## ZrHfO4 (space group Pc), H at an interstitial site next to O-site C (H_{i}–C_{O}), polar orthorhombic phase, Hf and Zr in alternate (001) planes, charge +3, at a 3-fold site of O, C1 symmetry
PBEsol at r2SCAN's lattice results
remark: the structure may be metastable in r2SCAN
bond length C-H (at the defect): 1.113 Å

## amorphous HfO2 with 6.7 OH per nm², reaction O-H* + GeH4 → O-GeH3* + H2, 1.19 nm² cell
ωB97M-V//r2SCAN+rVV10 results
remark: not checked against measurements; one patch of a glass that a learned potential made
reaction energy (from the separated reactants to the adsorbed products): 0.11 eV
reaction energy (from the separated reactants to the separated products): 0.23 eV
desorption energy of the gaseous product: 0.12 eV